Calculated properties

Task: estimate the DFT (LDA) result for RuTiAl (I4mm, no. 107) (remark: doubtful).
Answer: volume 14 Å³ per atom

Task: estimate the DFT-HSE06 result for ordered Mg0.5Zn0.5La (P4/mmm, no. 123).
Answer: density of states within about 0.2 eV of the Fermi level 0.679 states/eV per atom, mean Fermi velocity 3.623 10⁵ m/s, shear modulus (Hill average) 22.61 GPa, Young's modulus (Hill average) 56.81 GPa, elastic constant C11 57.06 GPa and elastic constant C12 36.34 GPa